Simulation summary

Within HSE06, Ag3HfF9 [Cc] is found to have a computed band gap of 1.24 eV.

monoclinic ScMnNa2Se4 [P2/m] was studied in HSE06, where its computed band gap equals 0.00 eV.